Calculated properties

a V_O complex with 2 N replacing 2 neighboring O, near the a-SiO$_{2}$/a-InGaZnO$_{4}$ interface (within non-crystalline InGaZnO$_{4}$, 0.7 Å from interface no. 2) was studied in TASK (remark: one site in one model; a metastable level in HSE06; its depth differs with its charge; the same calculation in HSE06 missed its lab check), where its transition level above valence band of amorphous InGaZnO4 (-1/-2) equals 1.85 eV.